Computed values

compound  space group  case  functional  remark  result
trigonal Zn2CdMgO4  P3m1  P3m1 order with 30% unlike pairs  RPBE  doubtful: it includes the strain energy of another functional's geometry  relative energy taking the P3m1 atomic ordering with 20% unlike-species pairs as zero -5.563 meV per atom
Cd2Sb2O7  Fd-3m  +3% uniaxial strain along [001]  PBEsol  doubtful: the differences between the cells may be largely numerical noise or rounding  electron effective mass 0.17 m_e
rhombohedral AuCuO2  R-3m  at 6 GPa  PBEsol  doubtful: the run may have ended in a false, metastable or unconverged electronic or spin state  net magnetic moment μ 0.00 μB per atom
SnSrTi2O6  Fm-3m  -  MACE-MPA-0+D3(BJ) (machine-learned potential)  -  longitudinal wave velocity of the polycrystalline aggregate 7.748 km s⁻¹; aggregate shear-wave velocity V_S 4.316 km s⁻¹; Debye temperature Θ_D from the average sound velocity 624.0 K
cubic AlMoWNi  F-43m  -  LDA  -  density of states N(E) averaged over approximately E_F ± 0.2 eV 0.838 states/eV per atom; mean Fermi velocity ⟨v_F⟩ 3.105 10⁵ m/s
orthorhombic HgZnSnTe3  Imm2  -  PET-OMat-S (machine-learned potential)  without LO-TO splitting  ω_max(Γ) 156 cm⁻¹
B2 LiMg  Pm-3m  at 6 GPa  PET-OMAD-S (machine-learned potential)  -  volume 16.6 Å³/atom
Y2InAs3  P-6m2  on the lattice of Y2GaAs3  PBE  -  density of states N(E) averaged over approximately E_F ± 0.2 eV 0.204 states/eV per atom
tetragonal Ni3Pt3Fe2  P4mm  -  PET-OMat-S (machine-learned potential)  -  volume 13.0 Å³/atom
monoclinic LuLaF6  P2/m  -  HSE06  -  calculated minimum direct band gap 9.189 eV
PtVGeSi  Pm  -1.5% biaxial strain in the (001) plane  LDA  -  calculated E_gap 0.00 eV
orthorhombic MnRbOF3  Pbam  -  PBE+U  -  a-axis lattice constant 7.787 Å; unit-cell edge length b 12.23 Å; c lattice constant 4.080 Å
orthorhombic NiCo3Si8  Cmmm  -  MACE-MPA-0 (machine-learned potential)  -  volume 13.0 Å³/atom
In4PO4I  C2/m  +3% uniaxial strain along [100]  PBEsol  -  density of states N(E) averaged over approximately E_F ± 0.2 eV 0.340 states/eV per atom; E_strained − E_unstrained 3.296 meV per atom; uniaxial stress σ (positive in tension) 1.881 GPa
fluorite-type PtAl2  Fm-3m  -  EAM (force field)  without LO-TO splitting  ω_max(Γ) 245 cm⁻¹
orthorhombic SnMg2O3  Immm  -  SevenNet-l3i5 (machine-learned potential)  -  volume 12.0 Å³/atom